DFT results

1. otherwise clean pseudomorphic Si0.5Ge0.5(001)-2×1 on Si (−2.0% in-plane strain), reaction BH* → B* + H* (decomposition of an adsorbed fragment; the group's H moves to a surface Ge atom that is bonded to its site) bridging neighbouring atoms of two dimers in one row (Si and Si), lateral cell area of 2.36 nm²: transition-state theory on RPBE//r²SCAN+rVV10 (remark: r2SCAN+rVV10 missed its lab check on barriers; one random arrangement of the alloy; the reference surface relaxed to a lower form; the surface rearranged as it relaxed) log10 k (k in s⁻¹) at 400 °C -0.6, log10 k (k in s⁻¹) at 600 °C 2.7, log10 k (k in s⁻¹) at 800 °C 4.7, log10 k (k in s⁻¹) at 1000 °C 6.1
2. otherwise hydrogen-terminated Si(111) surface, reaction SiH3CH3(g) → SiH3* + CH3* (dissociative adsorption) at two neighbouring top atoms (bare Si and bare Si), lateral cell area of 1.15 nm²: transition-state theory on r²SCAN+rVV10 (remark: this method missed its lab check on barriers) log10 of the rate coefficient in s⁻¹ for crossing the barrier out of the adsorbed state at 800 °C 7.2
3. hydroxylated α-Al2O3(0001), with 15.3 bridging OH per nm², reaction O-H* + Ti(OiPr)4 → O-Ti(OiPr)3* + iPrOH (first ligand exchange), 1.37 nm² cell: transition-state theory on rev-vdW-DF2//r²SCAN+rVV10 (remark: r2SCAN+rVV10 missed its lab check on barriers) log10 of the rate coefficient in s⁻¹ for crossing the barrier out of the adsorbed state at 100 °C 1.5, log10 of the rate coefficient in s⁻¹ for crossing the barrier out of the adsorbed state at 200 °C 3.9, log10 of the rate coefficient in s⁻¹ for crossing the barrier out of the adsorbed state at 300 °C 5.4, log10 of the rate coefficient in s⁻¹ for crossing the barrier out of the adsorbed state at 400 °C 6.5
4. α-cristobalite SiO2(101) with 4.9 single silanols per nm², reaction O-H* + Si2H6 → O-SiH2(SiH3)* + H2 (first ligand exchange), 1.63 nm² cell: transition-state theory on HSE06-D3(BJ)//r²SCAN+rVV10 with a ωB97M-V cluster correction (remark: r2SCAN+rVV10 missed its lab check on barriers) common logarithm of the rate coefficient in s⁻¹ for reaction from the adsorbed state at T = 300 °C -3.4, common logarithm of the rate coefficient in s⁻¹ for reaction from the adsorbed state at T = 400 °C -1.2
5. 4H-polytype SiC(11-20) covered by H, reaction H* + H* → H2(g) (recombinative desorption) at two bonded surface atoms (Si-H and C-H), lateral cell area of 1.07 nm²: transition-state theory on ωB97M-V//r²SCAN+rVV10 (remark: r2SCAN+rVV10 missed its lab check on barriers) log10 k (k in s⁻¹) at 1100 °C 0.5, log10 k (k in s⁻¹) at 1350 °C 2.5, log10 k (k in s⁻¹) at 1600 °C 4.0
6. β-Si3N4(0001) with 6.0 NH2 and 6.0 NH per nm², etch step (*N)2(*NH)GeF + HCl(g) → (*N)2GeClF···*NH2 (HCl adding across the Ge-N back bond (to *NH); Ge in place of the reacting Si atom), 1.50 nm² cell: transition-state theory on HSE06-D3(BJ)//r²SCAN+rVV10 (remark: r2SCAN+rVV10 missed its lab check on barriers; a higher saddle may lie on the way; a proton is already shared or passed in the adsorbed state) common logarithm of the rate coefficient in s⁻¹ for crossing the barrier from the adsorbed state at 25 °C -7.1, common logarithm of the rate coefficient in s⁻¹ for crossing the barrier from the adsorbed state at 250 °C 1.6, common logarithm of the rate coefficient in s⁻¹ for crossing the barrier from the adsorbed state at 600 °C 6.3
7. GaN(0001) surface with spectator H adatoms away from the reaction site, reaction NH2* + H* → NH3(g) (recombinative desorption) at two neighbouring top atoms (Al-NH2 and Ga-H), 0.75 ML H coverage, 1.05 nm² surface cell: transition-state theory on rev-vdW-DF2//r²SCAN+rVV10 (remark: r2SCAN+rVV10 missed its lab check on barriers; the products lie above the transition state) log10 k (k in s⁻¹) at 700 °C 6.5, log10 k (k in s⁻¹) at 900 °C 7.6, log10 k (k in s⁻¹) at 1100 °C 8.3
8. hydroxylated bixbyite Y2O3(111), with 3.1 bridging OH per nm², reaction OH* + aniline → NHPh* + H2O (surface group's replacement), 1.94 nm² cell: transition-state theory on ωB97M-V//r²SCAN+rVV10 (remark: not checked against measurements; a higher saddle may lie on the way; the product isn't quite the equation's; the products lie above the transition state) log10 of the rate coefficient in s⁻¹ for crossing the barrier out of the adsorbed state at 100 °C 1.6, log10 of the rate coefficient in s⁻¹ for crossing the barrier out of the adsorbed state at 200 °C 4.1, log10 of the rate coefficient in s⁻¹ for crossing the barrier out of the adsorbed state at 300 °C 5.7, log10 of the rate coefficient in s⁻¹ for crossing the barrier out of the adsorbed state at 400 °C 6.8
9. pristine amorphous HfO2 surface, etch step *OH + *OH → *O + H2O(g) (H2O forming from OH and a neighbouring OH; once the site has reacted with 2 HBr), A = 1.19 nm² per surface cell: transition-state theory on RPBE//r²SCAN+rVV10 (remark: not checked against measurements; one patch of a glass that a learned potential made; the initial surface may have a lower form; the products lie above the transition state) log10 k for crossing the barrier at 25 °C (k in s⁻¹) -6.6, log10 k for crossing the barrier at 250 °C (k in s⁻¹) 1.8, log10 k for crossing the barrier at 600 °C (k in s⁻¹) 6.3
10. clean Si(001)-2x1, As top layer, reaction Bi (adatom) + As (top layer) → Bi (top layer) + As (adatom) (an adatom's exchange into the top layer), lateral cell area of 2.36 nm²: transition-state theory on RPBE//r²SCAN+rVV10 (remark: not checked against measurements) log10 k (k in s⁻¹) at 400 °C 1.2, log10 k (k in s⁻¹) at 600 °C 3.9, log10 k (k in s⁻¹) at 800 °C 5.6, log10 k (k in s⁻¹) at 1000 °C 6.8
11. bare bixbyite In2O3(111), ligand transfer O* + BF3 → O-BF2* + F*, which hands F to a top In atom (originally bonded to 5 O), 1.78 nm² cell: transition-state theory on rev-vdW-DF2//r²SCAN+rVV10 (remark: not checked against measurements; the ligand ends on another atom) log10 of the unimolecular rate constant in s⁻¹ at 150 °C, adsorbed state to transition state 9.0, log10 of the unimolecular rate constant in s⁻¹ at 250 °C, adsorbed state to transition state 9.9, log10 of the unimolecular rate constant in s⁻¹ at 350 °C, adsorbed state to transition state 10.5
12. diamond(111), with one H on each top C atom, reaction C-H* + HfCl4 → C-HfCl3* + HCl (ligand exchange on a hydrogen-ended surface), 0.88 nm² cell: transition-state theory on rev-vdW-DF2//r²SCAN+rVV10 (remark: not checked against measurements) log10 of the rate coefficient in s⁻¹ for crossing the barrier out of the adsorbed state at 300 °C -18.7, log10 of the rate coefficient in s⁻¹ for crossing the barrier out of the adsorbed state at 400 °C -14.1